Calculated properties

| formula | case | method | remark | energy to scavenge this O into the electrode by exchange with an inner N, which moves towards or into the interface (ΔE < 0 favourable) [eV] |
|---|---|---|---|---|
| V_O in a TiN(001)/a-Al2O3/TiN(001) stack | in amorphous Al2O3, 7.1 Å from the outermost electrode layer at interface 1, site with 3 Al nearest neighbours, areal density 8.6×10¹³ cm⁻² | LAK | one site in one model; includes a wider rearrangement of the stack; not checked against measurements | 4.90 |